compound, symmetry, system, theory, remark, result
α-quartz silicon(IV) oxide, P3221, "tin–sulfur complex (Sn_Si–S_O), charge -1, spin 1/2, about C1 symmetry, nucleus: S with 1 Si at 2.04 Å and 1 Sn at 2.49 Å, part of the defect, 2.49 Å from the atom with the most spin", r2SCAN on HSE06 geometries, the isotropic part lacks core polarization, isotropic component of the sulfur-33 hyperfine interaction 50.3 MHz; ³³S axial hyperfine coupling constant b (where A∥ = a + 2b) 30.5 MHz
the reaction (CH3)2NNH2* → CH3N(CH2)NH2* + H* on Ir(111) precovered with 2.9 CH2CHCH2 per nm², -, 1.03 nm² cell, rev-vdW-DF2, "this method missed its lab check on clean surfaces' barriers; the layer rearranges into a higher form than its reference, and a lower one may exist; any barrier to entering the layer is left out", E_TS relative to the gas-phase reactant -0.52 eV
wurtzite aluminium nitride, -, "gold substituting for aluminum (Au_Al), charge +2, spin 1, about C3v symmetry, nucleus: Al with 4 N at 1.86 to 1.89 Å, 1.89 Å from the atom with the most spin, mean of 6 alike", HSE06, the isotropic part lacks core polarization, isotropic ²⁷Al HFCC -5.97 MHz; ²⁷Al dipolar hyperfine coupling b (A_∥ = a_iso + 2b) 0.82 MHz
H monomer on Au(111), -, -, transition-state theory on r2SCAN+rVV10, "this method missed its lab check on barriers; only a scale, as the barrier is under 3 kT", hop frequency per pathway in the easiest direction at 25 °C 1.6e+12 s⁻¹; hop frequency per pathway in the easiest direction at 100 °C 2.3e+12 s⁻¹; hop frequency per pathway in the easiest direction at 250 °C 3.7e+12 s⁻¹; hop frequency per pathway in the easiest direction at 400 °C 4.7e+12 s⁻¹
elemental ruthenium, Fm-3m, "tensile loading in the [210] direction, uniaxial stress state", r²SCAN, -, "lowest normal-mode frequency of a small supercell at tensile strain ε = 5% (centre-of-mass translations omitted, negative for an unstable mode) 1.23 THz"
bond-breaking step SiH3OCH(CH3)2* → CH3CH(CH3)O* + SiH3* on C54-TiSi2(131) (a < b < c) terminated in Si/Ti, -, -, optB88-vdW//rev-vdW-DF2, "the same calculation in rev-vdW-DF2 missed its lab check; no saddle, as the path falls straight to the products; the top lies below the separated reactants or products", "forward barrier on the proposed reaction coordinate, measured from the adsorbed reactant -0.07 eV; top of the proposed energy profile, with the gas-phase reactant as the zero of energy -1.96 eV"
gaseous NbCl5(OMe2), -, name: pentachloro(dimethyl ether)niobium, ωB97M-V//ωB97X-D3(BJ), not checked against measurements, first vertical ionization energy 10.57 eV; adiabatic IE 9.55 eV; EA (vertical) 2.73 eV; adiabatic electron affinity (EA_a) 3.16 eV; VDE of the anion 3.40 eV
F-43m AlAs host with magnesium incorporated at 3.12% of the aluminum lattice positions (6.8×10²⁰ cm⁻³), -, "neutral dopants in a periodic supercell, undoped r2SCAN lattice parameters, without SOC", TASK on r2SCAN geometries, not checked against measurements, dopant-induced VB edge shift (host-core reference) 0.077 eV; spectral weight retained by the valence band edge 94 %; Mg contribution to the valence band maximum 0.7 %; doping-induced conduction band edge shift (aligned at the host cores) 0.052 eV; spectral weight retained by the conduction band edge 99 %; Mg character of the CBM 0.4 %
Al(CH3CH(CH2)CH3)Cl2(ads) on RuAl(110) terminated by a mixed Al/Ru layer, -, -, rev-vdW-DF2, -, shortest Al–Ru bond length between adsorbate and surface 2.64 Å; minimum Al(ads)-Al(surf) bond distance 2.71 Å; shortest Cl–Ru bond length between adsorbate and surface 2.57 Å; Al–C bond length in the adsorbate 1.99 Å; longest C–C bond in the adsorbed species 1.53 Å; C–H bond length in the adsorbate 1.16 Å
additional indium atom in the amorphous La2O3 matrix, -, "defect charge +3, E_F at mid-gap, mean over cells (lowest-energy site in each)", r2SCAN+rVV10 on r2SCAN geometries, not checked against measurements; a learned potential made the glass; the glass settled further in some cells, solution energy with respect to elemental bulk In -0.30 eV; insertion energy relative to an isolated In atom -2.94 eV
Al2O3, R-3c, "cleavage through a sheet of interstitial H in the (01-12) plane, corundum-type structure, 2.05 H per nm² or 1 per 2 primitive cells of the plane, neutral cell, cut between atomic planes 1.35 Å apart, with O outermost on both sides", r²SCAN, on a k-mesh that may miss the band edges, theoretical E_g (rigid opening δ = 0.25 Å) 3.03 eV; theoretical E_g (rigid opening δ = 0.4 Å) 2.89 eV; theoretical E_g (rigid opening δ = 0.45 Å) 2.84 eV; theoretical E_g (rigid opening δ = 0.65 Å) 2.65 eV; theoretical E_g (rigid opening δ = 0.9 Å) 2.44 eV; theoretical E_g (rigid opening δ = 1.4 Å) 2.18 eV
"H loss from cyclo[C(CHCH2)CH(O)CHCHCH]* to the surface, giving cyclo[C(CHCH)CH(O)CHCHCH]* + H*, on Rh(100)", -, -, r2SCAN+rVV10//rev-vdW-DF2, not checked against measurements, ΔE_r (each adsorbed species calculated separately) -0.13 eV